Crystal, Space group, Method, Remark, Energy relative to the P6/mmm order [meV/atom]
ordered Ta₀.₅Nb₀.₅B₂, "Immm, orthorhombic", HSE06 hybrid DFT, doubtful: it includes the strain energy of another functional's geometry, -1.418